Computed values

| Crystal | System | Method | Remark | Δ‡G at 25 °C (greatest increase from the reactants or any preceding local minimum) [kJ/mol] | log10 of the Eyring rate constant per bond (s⁻¹) at 25 °C and 1 M preassociated etchant |
|---|---|---|---|---|---|
| the aqueous oxidation of the Ge-Ge bond of Ge(GeH3)2(OH)-GeH3 (a cluster model of germanium) by H2O2 with HCl | 3 further explicit waters, etchant at 1 mol/L, its parts already together, one-step oxidation | LC-ωPBE-D3(BJ)/SMD//B3LYP-D4 | this method missed its lab check; ωB97M-V's barriers for Ge and SiGe are far above those from measured etch rates | 144.0 | -12.4 |